First-principles data

According to r²SCAN, Mn$_{2}$O$_{8}$SSe (Amm2) (biaxial ε$_{∥}$ = -1%, (001) plane) has a maximum first-shell bond length around selenium of 1.672 angstrom and a (001) out-of-plane strain of 0.929 %.